V(AsO4)F (P212121) was studied in r2SCAN+U+rVV10, where its density equals 3.71 g/cm³ and its energy above competing phases equals 14 meV/atom.

Zr2CrAg (P4/nmm) (no spin) was studied in r²SCAN, where its volume equals 18 Å³/atom.

Ta2PtSn3 (Cmcm) was studied in r²SCAN, where its computed band gap equals 0.0 eV.

CuAuGe (Pmm2) was studied in r²SCAN, where its density equals 10.58 g/cm³, its energy above competing phases equals 86 meV/atom, its cohesive energy equals 3.68 eV/atom and its states at Fermi level equals 0.27 per eV per atom.

Fe4GeSi (P3m1) was studied in r²SCAN, where its volume equals 12 Å³/atom.

ThMn4Al8 (I4/mmm) was studied in r2SCAN with spin-orbit coupling in second variation, where its orbital moment of the most magnetic atom in r2SCAN equals 0.008 μB.

NaLiTi2H2F12 (P1) (start: r²SCAN) was studied in G0W0 from r2SCAN, where its least direct gap by G0W0 from r2SCAN equals 9.14 eV and its excess of the least direct gap over the band gap by G0W0 from r2SCAN equals 0.00 eV.

Within r²SCAN, WFe5P3 (Amm2) is found to have a largest atomic moment of 2.90 μB, a magnetisation of 1.31 T, a size of the spin polarisation at Fermi level of 46 % and a lead of parallel spins over the best other order of 24.6 meV per magnetic atom.

Within r²SCAN, La2ScN3 (P1) is found to have a volume of 17 Å³/atom.

The (1 1 1) surface of Co4IrGa8 (P4/mmm) was studied in r²SCAN, where its work function equals 4.5 eV.

Si(SO4)2 (R-3) was studied in r2SCAN+rVV10, where its volume equals 11 Å³/atom.

TbInSb2 (P63/mmc) was studied in r2SCAN+rVV10 (remark: 4f levels left out), where its computed band gap equals 0.0 eV.